DFT results

r²SCAN+rVV10 run on clean, stepped (001) surface of silicon (2×1, SB steps, rebonded edge), reaction SiH2Cl2(g) → SiHCl2* + H* (dissociative adsorption) at two neighbouring rebonded atoms at a step's foot (bare Si and bare Si), in-plane supercell area 4.73 nm² (remark: this method missed its lab check on barriers; the steps were kept buckled, though a level form with spins is lower in some methods) finished: transition-state energy relative to the adsorbed state = 0.21 eV, transition state energy with respect to the isolated reactants = -0.41 eV, ΔE‡_overall, largest rise from any state to a subsequent one = 0.21 eV
r²SCAN+rVV10 run on amorphous SiO₂ with a surface OH concentration of 4.1 per nm², reaction OH* + CF3COOH → O2CCF3* + H2O (surface group's replacement), in-plane supercell area 1.45 nm² (remark: not checked against measurements; one patch of a glass that a learned potential made) finished: transition-state energy relative to the adsorbed state = 1.10 eV, transition state energy with respect to the isolated reactants = 0.07 eV, reverse reaction barrier relative to the adsorbed product state = 0.55 eV